Simulation summary

ErIrPtSi2 [P4/nmm]; PBE (remark: 4f moments left out); net magnetic moment 0.00 μB per atom
LiCoO2 [Fd-3m]; r2SCAN; net magnetic moment 0.00 μB per atom
Pb2PtI6 [P21/c]; r²SCAN with spin-orbit coupling; spin splitting at the valence edge in r2SCAN 0.000 meV; Rashba coefficient of the valence edge in r2SCAN 0.00 eV Å; spin splitting at the conduction edge in r2SCAN 0.000 meV; Rashba coefficient of the conduction edge in r2SCAN 0.00 eV Å; valley splitting of the valence edge in r2SCAN 0.000 meV
ZrNi4Al8 [I4/mmm]; r2SCAN; net magnetic moment 0.00 μB per atom
Li3AsF6 [Fmm2]; r2SCAN; net magnetic moment 0.00 μB per atom
SrPtZn2 [Cmcm]; r2SCAN; volume 21.6 Å³ per atom
delafossite LaCuO2 [R-3m]; HSE06; net magnetic moment 0.00 μB per atom
NaPtGe [I-42m]; r2SCAN; net magnetic moment 0.00 μB per atom